Simulation summary

[RPBE] Ni5Zn4Ge2 in Immm, #71, (116) facet (remark: on (116), O next to Zn, H to Ge and Ni): barrier to splitting gaseous H2O in RPBE = 0.65 eV, barrier to splitting adsorbed H2O in RPBE = 0.84 eV, transition-state energy for splitting H2O in RPBE = 0.65 eV
[RPBE] ordered TiGe0.5Si1.5 in Pmma, #51, (001) facet (remark: on (001), O next to Ge, H to Ge and Ti): barrier to splitting gaseous H2O in RPBE = 1.14 eV, barrier to splitting adsorbed H2O in RPBE = 1.20 eV, transition-state energy for splitting H2O in RPBE = 1.14 eV
[RPBE] Hf3Si3As2Te in C2/m, #12, (001) facet (remark: on (001), O next to Hf, H to As): barrier to splitting gaseous H2O in RPBE = 0.97 eV, transition-state energy for splitting H2O in RPBE = 0.97 eV, energy of H2O's fragments side by side in RPBE = 0.56 eV
[RPBE] Fe6CoAu2 in I4/mmm, (001) surface (remark: on (001), next to Au): barrier to splitting gaseous H2O in RPBE = 1.85 eV, transition-state energy for splitting H2O in RPBE = 1.85 eV, energy of H2O's fragments side by side in RPBE = 1.38 eV
[RPBE] Co7Ge2 in Cmcm, #63, (001) facet (remark: on (001), O next to Ge, H to Co): barrier to splitting gaseous H2O in RPBE = 1.55 eV, transition-state energy for splitting H2O in RPBE = 1.55 eV, energy of H2O's fragments side by side in RPBE = 0.98 eV